Ba2 Mg3 Zn1 (space group #166), point defect In_Mg, 1 in every 12 substituted; vdW-DF2; D(E) averaged from about 0.4 eV below to about 0.4 eV above E_F: 0.894 states/eV per atom
Co1 Fe3 Mn2 (space group #156), point defect Ru_Co, 1 in every 6 substituted; DFT-PBEsol; D(E) averaged from about 0.4 eV below to about 0.4 eV above E_F: 1.163 states/eV per atom; spin polarisation of the electronic states near the Fermi level: 48.95 %; net spin magnetisation per cell: 64.17 Bohr magnetons; highest spin magnetic moment among all atomic sites: 2.389 Bohr magnetons
Hf2 Si2 Ti1 (space group #127), point defect V_Ti⁰, periodic cell with 30 atoms; DFT-HSE06; D(E) averaged from about 0.4 eV below to about 0.4 eV above E_F: 0.536 states/eV per atom
Au2 Sr3 (space group #148), point defect Ga_Au, 1 in every 12 substituted; DFT-r2SCAN; D(E) averaged from about 0.4 eV below to about 0.4 eV above E_F: 0.701 states/eV per atom
Co7 Ge6 Zr4 (space group #229), point defect V_Co⁰ (4-fold site), periodic cell with 34 atoms; MS0; D(E) averaged from about 0.4 eV below to about 0.4 eV above E_F: 0.535 states/eV per atom
Al1 Cu4 Ga1 Sc1 Ti1 (space group #123), point defect V_Al⁰, periodic cell with 32 atoms; DFT-PBEsol; D(E) averaged from about 0.4 eV below to about 0.4 eV above E_F: 0.387 states/eV per atom
Mg2Pt9Ag (space group P4/mmm), Sn substituting for Mg, 1 in 8; DFT-r2SCAN; D(E) averaged from about 0.4 eV below to about 0.4 eV above E_F: 0.732 states/eV per atom
Al6 Co2 Ni3 Rh1 (space group #38), point defect Fe_Co (site 2 of 2), 1 in every 4 substituted; DFT-r2SCAN; D(E) averaged from about 0.4 eV below to about 0.4 eV above E_F: 0.442 states/eV per atom
Ba3 Nb2 S7 (space group #139); r2SCAN+SOC; D(E) averaged from about 0.4 eV below to about 0.4 eV above E_F: 0.261 states/eV per atom
Al4 Ni1 Rh2 Ru1 (space group #99); DFT-r2SCAN; D(E) averaged from about 0.4 eV below to about 0.4 eV above E_F: 0.283 states/eV per atom
Bi2 S6 Ta3 (space group #193); r2SCAN+rVV10; D(E) averaged from about 0.4 eV below to about 0.4 eV above E_F: 0.362 states/eV per atom
Al1 In2 Sb3 (space group #59); DFT-HSE06; D(E) averaged from about 0.4 eV below to about 0.4 eV above E_F: 0.284 states/eV per atom
Ru4 Sc3 V1 (space group #123), point defect La_Sc (14-fold site), 1 in every 12 substituted; DFT-r2SCAN; D(E) averaged from about 0.4 eV below to about 0.4 eV above E_F: 0.511 states/eV per atom
Sc4AsTe4 (space group C2/m), neutral Sc vacancy (next to 2 As and 4 Te), 27-atom cell; r2SCAN+SOC; D(E) averaged from about 0.4 eV below to about 0.4 eV above E_F: 0.128 states/eV per atom
B4 C4 Li3 Na1 (space group #187); HSEsol; D(E) averaged from about 0.4 eV below to about 0.4 eV above E_F: 0.021 states/eV per atom; Hill shear modulus: 117.3 GPa; polycrystalline Young's modulus (Hill): 282.0 GPa; elastic tensor component C11: 630.5 GPa; elastic tensor component C12: 95.63 GPa; elastic tensor component C13: -5.22 GPa
Al3 Cu1 La2 (space group #194), point defect V_Cu⁰, periodic cell with 36 atoms; DFT-r2SCAN; D(E) averaged from about 0.4 eV below to about 0.4 eV above E_F: 0.533 states/eV per atom